## α-In2Se3/α-In2Se3 bilayer (top layer fourfold side up, bottom layer fourfold side down) undergoing interlayer translation from AbBcA BaCcB to AbBcA CbAaC, stacking sequence read from the bottom up, capital letters denote anions
r2SCAN+rVV10 results
remark: not checked against measurements; a layer's own planes slip at some shifts, so it may keep its form only by symmetry
shear domain wall energy (Frenkel-Kontorova model): 0.706 eV/nm
tensile domain wall energy (Frenkel-Kontorova model): 1.287 eV/nm
tensile domain-wall width w from the Frenkel-Kontorova (FK) model: 6.41 nm